Calculated properties

| crystal | space group | case | theory | remark | result |
|---|---|---|---|---|---|
| boron nitride (BN) | F$\bar{4}$3m | intrinsic stacking fault on (111), periodic images 48 Å apart | DFT (r2SCAN) | not checked against measurements; a shift away from the gap comes only from the repetition | calculated decrease in band gap -0.001 eV; valence band edge shift with respect to the perfect crystal 0.035 eV; conduction band minimum relative to that of the pristine bulk 0.036 eV |
| NH$_2$⁻ + MoCl$_4$ fragmentation channel in DEA to gaseous MoCl$_4$(NH$_2$) | - | - | ωB97M-V//ωB97X-D3(BJ) | not checked against measurements | 0 K thermochemical limit for the reaction 1.37 eV |